Relaxed structures from a DFT study of one Ne atom in amorphous SnO2

They can include metastable forms, forms that only their symmetry keeps from distorting, and reference structures, such as a clean host or a free molecule. Many lattices were held, and may come from another functional. Learned potentials proposed many of the starting structures, and made any amorphous part.

A cell of the film with one added Ne (1 Ne, 70 O and 35 Sn atoms), relaxed in r2SCAN+rVV10:
106
Lattice="10.9982 0.0395 -0.393 0.0413 11.0109 -0.1731 -0.3958 -0.1742 11.2457" pbc="T T T"
Sn 7.735 5.012 -0.215
Sn 5.088 8.85 -0.18
O 4.221 10.729 -0.156
Sn 1.054 2.131 0.138
O 2.036 6.352 0.123
O 8.096 6.835 0.448
O 9.644 8.789 0.704
Sn 7.64 1.901 0.751
O 3.47 4.224 0.761
O 1.904 8.911 0.875
O 7.695 10.962 0.895
O 5.679 2.205 1.041
O 5.017 7.012 1.042
O 1.206 0.37 1.091
Sn 0.992 5.092 1.26
Sn 3.114 10.792 1.537
O 7.748 4.01 1.556
O 10.272 5.525 1.661
O 4.666 9.421 1.793
O 1.044 3.068 1.876
Sn 0.309 9.614 1.933
Sn 9.329 7.261 2.092
O 10.019 0.063 2.559
O 3.666 1.5 2.641
Sn 4.435 7.767 2.847
Sn 7.987 10.615 2.819
O 7.733 1.878 2.896
O 2.065 5.084 2.968
O 7.824 8.566 2.975
O 1.987 10.185 3.088
Sn 5.581 2.095 3.342
O -0.076 8.161 3.303
Sn 2.394 3.069 3.42
Sn 8.407 3.982 3.474
O 8.404 6.039 3.489
O 2.585 7.555 3.49
O 6.042 0.033 3.622
O 10.19 3.043 3.72
O 4.235 3.696 3.838
O 5.644 6.595 3.895
Sn 10.528 1.008 4.248
O 6.589 3.72 4.258
O 1.555 1.568 4.401
O 4.329 9.012 4.501
Sn 1.842 6.113 4.673
Sn 7.419 7.381 4.673
Sn 2.287 9.305 4.84
O 8.779 0.02 4.884
Sn 5.247 4.98 5.118
O 1.803 4.011 5.305
Sn 5.34 10.544 5.31
O 5.159 1.588 5.365
O -0.008 5.863 5.429
O 0.744 10.541 5.444
O 9.137 8.021 5.474
O 8.831 4.131 5.626
O 6.831 9.159 5.612
O 3.499 5.842 5.879
O 1.598 7.795 5.932
Sn -0.178 3.874 5.996
O 6.809 5.988 6.1
O 3.348 10.657 6.088
Sn 1.85 1.089 6.406
Sn 8.662 9.805 6.374
O -0.069 1.913 6.454
Sn -0.167 7.363 6.867
O 5 4.125 6.958
O 10.567 9.315 7.001
O 3.185 2.38 7.116
O 6.143 0.216 7.29
Sn 5.31 2.147 7.323
Sn 2.935 4.385 7.312
Sn 7.971 4.862 7.368
O 9.587 6.151 7.463
O 9.148 0.387 7.731
O 0.927 4.31 7.698
O 7.128 2.932 7.789
Ne 5.126 7.166 7.903
O 7.956 8.958 8.228
O 1.466 0.701 8.342
O 9.496 3.705 8.268
O 0.973 6.83 8.594
O 4.593 9.726 8.847
Sn 8.597 1.99 8.876
Sn 6.516 10.193 8.893
Sn -0.078 10.536 8.897
O 4.631 1.622 9.228
Sn -0.171 5.145 9.22
O 7.613 5.739 9.209
O 3.208 4.454 9.296
Sn 3.109 0.066 9.412
O 1.702 9.651 9.449
O 10.305 9.057 9.704
O 10.284 1.183 9.831
O 7.264 0.802 9.896
O 3.399 7.52 10.061
Sn 8.59 7.839 10.112
O 10.183 6.513 10.23
Sn 1.125 7.906 10.33
O 6.568 8.75 10.386
O 2.47 1.659 10.656
O 8.209 2.983 10.656
O 5.396 4.503 10.665
Sn 4.13 2.85 10.811
O 0.287 3.873 10.76
Sn 3.586 5.684 10.92

A cell of the film with one added Ne (1 Ne, 70 O and 35 Sn atoms), relaxed in r2SCAN+rVV10:
106
Lattice="10.9982 0.0395 -0.393 0.0413 11.0109 -0.1731 -0.3958 -0.1742 11.2457" pbc="T T T"
Sn 7.748 4.999 -0.236
Sn 5.074 8.858 -0.197
O 4.214 10.737 -0.161
Sn 1.046 2.14 0.136
O 2.042 6.368 0.081
O 8.125 6.804 0.463
Sn 7.646 1.907 0.749
O 3.424 4.249 0.713
O 9.639 8.79 0.71
O 1.894 8.917 0.87
O 7.687 10.971 0.9
O 5.691 2.246 1.029
O 4.974 7.056 1.016
O 1.199 0.378 1.088
Sn 1.08 5.088 1.266
O 7.928 3.958 1.526
Sn 3.111 10.799 1.534
O 10.403 5.594 1.721
O 4.663 9.44 1.79
O 1.065 3.07 1.884
Sn 0.299 9.638 1.927
Ne 5.595 4.868 2.079
Sn 9.357 7.264 2.107
O 10.004 0.091 2.55
O 3.676 1.504 2.637
Sn 4.417 7.788 2.843
Sn 7.979 10.608 2.823
O 7.698 1.873 2.921
O 10.9 8.274 2.946
O 2.161 5.073 2.974
O 7.822 8.56 2.974
O 1.982 10.198 3.084
Sn 5.585 2.072 3.382
Sn 2.399 3.051 3.441
Sn 8.41 3.965 3.494
O 8.386 6.027 3.47
O 2.561 7.559 3.477
O 6.035 0.008 3.638
O 10.19 3.031 3.732
O 4.227 3.636 3.937
O 5.612 6.631 3.936
Sn 10.519 1.002 4.257
O 6.588 3.731 4.273
O 1.552 1.553 4.41
O 4.301 9.017 4.499
Sn 1.843 6.106 4.668
Sn 7.414 7.375 4.668
Sn 2.261 9.303 4.832
O 8.775 0.008 4.886
Sn 5.244 4.986 5.143
O 1.79 4.006 5.308
Sn 5.33 10.522 5.329
O 5.173 1.561 5.384
O -0.01 5.858 5.419
O 9.133 8.009 5.47
O 0.73 10.537 5.453
O 8.829 4.135 5.626
O 6.826 9.145 5.617
O 3.491 5.84 5.891
O 1.596 7.788 5.928
Sn -0.181 3.871 6.007
O 6.797 6.003 6.122
O 3.335 10.645 6.102
Sn 1.844 1.081 6.411
Sn 8.659 9.79 6.374
O -0.073 1.909 6.462
Sn -0.168 7.356 6.861
O 4.998 4.122 6.976
O 10.561 9.303 7.008
O 3.185 2.372 7.107
O 6.14 0.202 7.301
Sn 5.309 2.14 7.328
Sn 2.929 4.373 7.303
Sn 7.968 4.863 7.368
O 9.588 6.142 7.453
O 9.151 0.379 7.718
O 0.926 4.309 7.705
O 7.133 2.921 7.76
O 7.956 8.944 8.228
O 1.462 0.708 8.348
O 9.496 3.703 8.259
O 0.966 6.831 8.589
Sn 8.593 1.98 8.852
O 4.597 9.716 8.857
Sn 6.522 10.18 8.896
Sn -0.081 10.54 8.891
O 4.627 1.618 9.226
Sn -0.178 5.148 9.224
O 7.608 5.744 9.203
O 3.216 4.435 9.283
Sn 3.108 0.065 9.406
O 1.7 9.649 9.439
O 10.294 9.084 9.717
O 10.282 1.192 9.822
O 7.277 0.781 9.889
O 3.426 7.52 9.997
Sn 8.581 7.845 10.122
O 10.177 6.536 10.214
Sn 1.097 7.917 10.322
O 6.572 8.742 10.396
O 8.168 2.977 10.595
O 2.464 1.661 10.655
O 5.398 4.512 10.662
Sn 4.119 2.857 10.8
O 0.267 3.884 10.775
Sn 3.589 5.702 10.868

A cell of the film with one added Ne (1 Ne, 70 O and 35 Sn atoms), relaxed in r2SCAN+rVV10:
106
Lattice="10.9982 0.0395 -0.393 0.0413 11.0109 -0.1731 -0.3958 -0.1742 11.2457" pbc="T T T"
Sn 5.002 8.867 -0.308
Sn 7.736 5.008 -0.221
O 4.233 10.778 -0.182
Sn 1.055 2.142 0.136
O 2.037 6.347 0.103
O 8.174 6.8 0.462
Sn 7.664 1.903 0.746
O 3.463 4.215 0.739
O 9.651 8.785 0.721
O 1.885 8.906 0.859
O 7.775 10.974 0.905
O 5.704 2.206 1.043
O 4.953 6.997 0.99
O 1.21 0.376 1.072
Sn 1.034 5.089 1.269
Ne 6.813 8.621 1.366
O 7.79 4.001 1.549
Sn 3.115 10.815 1.519
O 10.34 5.529 1.719
O 4.562 9.392 1.715
O 1.063 3.068 1.882
Sn 0.318 9.632 1.929
Sn 9.408 7.263 2.132
O 10.058 0.097 2.567
O 3.683 1.512 2.627
Sn 4.404 7.753 2.8
O 7.749 1.887 2.909
Sn 8.048 10.666 2.852
O 2.113 5.087 2.972
O 1.993 10.208 3.072
O 8.119 8.638 3.18
Sn 5.602 2.101 3.33
O 0.004 8.175 3.309
Sn 2.421 3.076 3.418
Sn 8.427 3.995 3.475
O 8.414 6.049 3.49
O 2.577 7.555 3.483
O 6.061 0.011 3.578
O 10.212 3.065 3.728
O 4.259 3.7 3.831
O 5.672 6.633 3.862
O 6.605 3.743 4.242
Sn 10.56 1.037 4.255
O 1.583 1.582 4.401
O 4.332 9.023 4.447
Sn 1.849 6.12 4.675
Sn 7.447 7.393 4.699
Sn 2.287 9.304 4.814
O 8.807 0.078 4.914
Sn 5.263 5.007 5.095
O 5.188 1.582 5.336
O 1.822 4.025 5.314
Sn 5.349 10.539 5.275
O 0.002 5.874 5.435
O 0.759 10.551 5.431
O 8.837 4.141 5.627
O 9.142 7.99 5.567
O 6.845 9.177 5.611
O 3.52 5.862 5.866
O 1.615 7.803 5.932
Sn -0.169 3.89 6.009
O 6.799 6.012 6.116
O 3.364 10.65 6.067
Sn 1.871 1.083 6.398
Sn 8.695 9.815 6.367
O -0.039 1.93 6.456
O 5.008 4.124 6.925
Sn -0.141 7.369 6.89
O 10.608 9.336 6.997
O 3.205 2.373 7.101
O 6.126 0.221 7.272
Sn 5.318 2.151 7.301
Sn 2.949 4.383 7.286
Sn 7.977 4.87 7.368
O 9.607 6.134 7.468
O 9.165 0.402 7.724
O 0.943 4.313 7.704
O 7.129 2.938 7.782
O 7.982 8.981 8.198
O 1.467 0.706 8.329
O 9.5 3.7 8.266
O 0.98 6.829 8.593
O 4.574 9.724 8.832
Sn 6.517 10.186 8.849
Sn 8.594 1.987 8.868
Sn -0.077 10.547 8.904
O 4.635 1.622 9.214
Sn -0.165 5.137 9.225
O 7.617 5.75 9.21
O 3.224 4.433 9.27
Sn 3.101 0.092 9.391
O 1.699 9.666 9.471
O 10.285 9.068 9.702
O 10.283 1.192 9.835
O 7.26 0.789 9.882
O 3.369 7.482 9.966
Sn 8.585 7.834 10.114
O 10.199 6.53 10.222
Sn 1.09 7.905 10.325
O 6.519 8.693 10.267
O 2.463 1.678 10.635
O 8.204 2.983 10.638
O 5.402 4.49 10.66
Sn 4.143 2.837 10.809
O 0.274 3.879 10.773
Sn 3.573 5.667 10.877

A cell of the film with one added Ne (1 Ne, 70 O and 35 Sn atoms), relaxed in r2SCAN+rVV10:
106
Lattice="10.9982 0.0395 -0.393 0.0413 11.0109 -0.1731 -0.3958 -0.1742 11.2457" pbc="T T T"
Sn 7.728 4.983 -0.193
O 4.224 10.691 -0.162
Sn 5.109 8.825 -0.146
Ne 9.666 0.125 0.077
Sn 1.078 2.134 0.13
O 2.043 6.362 0.156
O 8.064 6.815 0.46
O 9.664 8.723 0.714
Sn 7.563 1.867 0.761
O 3.461 4.208 0.762
O 1.89 8.908 0.879
O 5.622 2.206 1.045
O 7.483 10.928 0.963
O 1.199 0.374 1.095
O 5.023 6.994 1.071
Sn 0.955 5.099 1.255
Sn 3.097 10.778 1.527
O 7.681 3.994 1.573
O 10.212 5.473 1.638
O 4.644 9.407 1.812
O 1.019 3.067 1.869
Sn 0.313 9.542 1.99
Sn 9.297 7.218 2.103
O 10.03 10.991 2.427
O 3.64 1.48 2.654
Sn 7.942 10.586 2.85
O 7.709 1.86 2.899
Sn 4.429 7.753 2.868
O 2.028 5.083 2.962
O 7.804 8.535 2.99
O 1.982 10.16 3.097
O -0.077 8.066 3.325
Sn 5.543 2.08 3.36
Sn 2.365 3.065 3.411
Sn 8.374 3.949 3.481
O 8.381 6.006 3.51
O 2.579 7.541 3.504
O 6.01 0.024 3.659
O 10.155 3.01 3.729
O 4.208 3.691 3.84
O 5.631 6.569 3.913
Sn 10.503 0.979 4.262
O 6.565 3.691 4.289
O 1.524 1.556 4.388
O 4.326 8.984 4.528
Sn 1.814 6.101 4.674
Sn 7.401 7.356 4.695
O 8.747 0.012 4.906
Sn 2.289 9.287 4.858
Sn 5.224 4.963 5.136
O 1.773 3.996 5.29
Sn 5.325 10.531 5.335
O 5.127 1.582 5.383
O -0.03 5.847 5.443
O 0.741 10.526 5.441
O 9.121 8.003 5.481
O 8.812 4.121 5.641
O 6.816 9.141 5.616
O 3.471 5.823 5.89
O 1.584 7.779 5.939
Sn -0.197 3.853 5.993
O 6.775 5.987 6.139
O 3.343 10.651 6.085
Sn 1.849 1.088 6.387
Sn 8.639 9.784 6.387
O -0.082 1.892 6.463
Sn -0.181 7.35 6.873
O 4.988 4.121 6.981
O 10.56 9.31 6.981
O 3.17 2.382 7.114
O 6.152 0.212 7.29
Sn 5.303 2.142 7.33
Sn 2.919 4.378 7.327
Sn 7.958 4.86 7.384
O 9.572 6.155 7.484
O 0.911 4.292 7.693
O 9.114 0.355 7.757
O 7.115 2.929 7.815
O 7.937 8.926 8.222
O 1.502 0.64 8.306
O 9.471 3.71 8.287
O 0.973 6.81 8.599
O 4.595 9.696 8.811
Sn 8.593 1.981 8.886
Sn 6.511 10.171 8.889
Sn -0.065 10.522 8.871
O 4.63 1.604 9.221
Sn -0.175 5.129 9.218
O 7.622 5.739 9.238
O 3.187 4.435 9.313
Sn 3.12 0.028 9.403
O 1.696 9.628 9.463
O 10.404 1.278 9.67
O 10.29 9.021 9.668
O 7.245 0.785 9.909
O 3.434 7.498 10.065
Sn 8.579 7.787 10.109
O 10.195 6.486 10.248
Sn 1.107 7.889 10.337
O 6.575 8.73 10.384
O 2.481 1.628 10.642
O 8.21 2.94 10.697
O 5.392 4.489 10.65
Sn 4.11 2.848 10.787
O 0.308 3.879 10.757
Sn 3.585 5.674 10.94
